* gaseous MnCl3, name: manganese trichloride: B2GP-PLYP-D3(BJ)//ωB97X-D3(BJ) (remark: not checked against measurements) adiabatic ionization energy (rearranged cation) 10.29 eV, EA (vertical) 3.99 eV, electron affinity E(optimized neutral) − E(optimized anion) 4.78 eV
* gaseous TiI4, name: titanium tetraiodide: ωB97M-V//ωB97X-D3(BJ) (remark: not checked against measurements) adiabatic ionization potential 9.19 eV
* gaseous Cu(Me-amd), name: (N,N'-dimethylacetamidinato)copper: ωB97M-V//ωB97X-D3(BJ) (remark: not checked against measurements) adiabatic ionization potential 6.81 eV
* gaseous WCl2Br, name: bromodichlorotungsten: r2SCAN-D4//ωB97X-D3(BJ) (remark: not checked against measurements; a ground state's spin is unsure) adiabatic ionization potential 7.97 eV
* gaseous SI, name: sulfur monoiodide: CCSD(T)//ωB97X-D3(BJ) adiabatic ionization potential 9.00 eV
* gaseous SiFClI, name: chlorofluoroiodosilyl radical: r2SCAN-D4//ωB97X-D3(BJ) adiabatic ionization potential 7.94 eV
* gaseous Os(OH), name: hydroxoosmium: ωB97M-V//ωB97X-D3(BJ) (remark: not checked against measurements) adiabatic ionization potential 8.37 eV, EA (vertical) 0.85 eV, electron affinity E(optimized neutral) − E(optimized anion) 1.07 eV, anion VDE 1.38 eV
* gaseous SnCl3(OtBu), name: (tert-butoxo)trichlorotin: r2SCAN-D4//ωB97X-D3(BJ) (remark: not checked against measurements; the ion is at best metastable) adiabatic ionization potential 9.22 eV
* gaseous InCl2(NHMe2), name: dichloro(dimethylamine)indium: ωB97M-V//ωB97X-D3(BJ) (remark: not checked against measurements) adiabatic ionization potential 6.75 eV
* gaseous MnO, name: manganese monoxide: PBE0-D3(BJ)//ωB97X-D3(BJ) (remark: not checked against measurements) adiabatic ionization potential 8.63 eV, EA (vertical) 1.14 eV, electron affinity E(optimized neutral) − E(optimized anion) 1.17 eV, anion VDE 1.19 eV
* gaseous Fe(CO)3(N2), name: tricarbonyl(dinitrogen)iron: PBE0-D3(BJ)//ωB97X-D3(BJ) (remark: not checked against measurements; a ground state's spin is unsure) adiabatic ionization potential 7.05 eV
* gaseous CH3CH2CHCHO: ωB97M-V//ωB97X-D3(BJ) (remark: not checked against measurements) adiabatic ionization energy (rearranged cation) 6.80 eV
* gaseous AgBr, name: silver monobromide: B2GP-PLYP-D3(BJ)//ωB97X-D3(BJ) (remark: not checked against measurements; includes a large, rough spin-orbit shift) adiabatic ionization potential 9.28 eV
* gaseous LaCl2(OMe2), name: dichloro(dimethyl ether)lanthanum: ωB97M-V//ωB97X-D3(BJ) (remark: not checked against measurements) adiabatic ionization potential 4.97 eV
* gaseous GeCl2I2, name: dichlorodiiodogermane: PBE0-D3(BJ)//ωB97X-D3(BJ) (remark: not checked against measurements) adiabatic ionization potential 9.42 eV, electron affinity E(optimized neutral) − E(optimized anion) 2.52 eV
* gaseous SF3Br, name: bromotrifluorosulfur: CCSD(T)//ωB97X-D3(BJ) adiabatic ionization potential 9.65 eV
* gaseous ZnI2, name: zinc diiodide: ωB97M-V//ωB97X-D3(BJ) (remark: not checked against measurements) adiabatic ionization potential 9.64 eV, electron affinity E(optimized neutral) − E(optimized anion) 1.34 eV
* gaseous SnCl3(OSiH3), name: trichloro(siloxo)tin: ωB97M-V//ωB97X-D3(BJ) (remark: not checked against measurements; the ion is at best metastable) adiabatic ionization potential 10.53 eV
* gaseous GeCl(thf), name: chloro(tetrahydrofuran)germanium: ωB97M-V//ωB97X-D3(BJ) (remark: not checked against measurements) adiabatic ionization potential 5.86 eV
* gaseous S3, name: trisulfur: r2SCAN-D4//ωB97X-D3(BJ) (remark: not checked against measurements) adiabatic ionization energy (rearranged cation) 9.26 eV, EA (vertical) 2.26 eV, anion VDE 2.52 eV
* gaseous Ni(CO)3(N2), name: tricarbonyl(dinitrogen)nickel: ωB97M-V//ωB97X-D3(BJ) (remark: not checked against measurements; far from the other functionals; the double hybrid and the other functionals disagree) adiabatic ionization potential 7.39 eV
* gaseous RhFCl, name: chlorofluororhodium: CCSD(T)//ωB97X-D3(BJ) (remark: not checked against measurements; a ground state's spin is unsure) adiabatic ionization potential 10.55 eV
* gaseous MoH2Cl2, name: dichlorodihydridomolybdenum: ωB97M-V//ωB97X-D3(BJ) (remark: not checked against measurements; a ground state's spin is unsure) adiabatic ionization energy (rearranged cation) 8.72 eV
* gaseous RhF2(OH), name: difluoro(hydroxo)rhodium: r2SCAN-D4//ωB97X-D3(BJ) (remark: not checked against measurements; a ground state's spin is unsure) adiabatic ionization potential 10.33 eV
* gaseous GaBr2(PMe3), name: dibromo(trimethylphosphine)gallium: ωB97M-V//ωB97X-D3(BJ) (remark: not checked against measurements) adiabatic ionization potential 5.95 eV
* gaseous CrI3, name: chromium triiodide: PBE0-D3(BJ)//ωB97X-D3(BJ) (remark: not checked against measurements) adiabatic ionization energy (rearranged cation) 8.89 eV, electron affinity E(optimized neutral) − E(optimized anion) 3.91 eV
* gaseous IrI, name: iridium monoiodide: PBE0-D3(BJ)//ωB97X-D3(BJ) (remark: not checked against measurements; includes a large, rough spin-orbit shift; the ion may have a lower form) adiabatic ionization potential 8.51 eV
* gaseous Pt(CO), name: carbonylplatinum: CCSD(T)//ωB97X-D3(BJ) adiabatic ionization potential 9.30 eV
* gaseous GeHBr3, name: tribromogermane: PBE0-D3(BJ)//ωB97X-D3(BJ) (remark: not checked against measurements) adiabatic ionization potential 10.04 eV, EA (vertical) 0.61 eV, electron affinity E(optimized neutral) − E(optimized anion) 1.79 eV, anion VDE 3.16 eV
* gaseous Ir(NMe2), name: (dimethylamido)iridium: PBE0-D3(BJ)//ωB97X-D3(BJ) (remark: not checked against measurements; a ground state's spin is unsure) adiabatic ionization potential 7.24 eV
* gaseous FeCpCl, name: chloro(cyclopentadienyl)iron: PBE0-D3(BJ)//ωB97X-D3(BJ) (remark: not checked against measurements; a ground state's spin is unsure) adiabatic ionization potential 8.32 eV
* gaseous HfCl2(SMe), name: dichloro(methanethiolato)hafnium: ωB97M-V//ωB97X-D3(BJ) (remark: not checked against measurements) adiabatic ionization energy (rearranged cation) 7.16 eV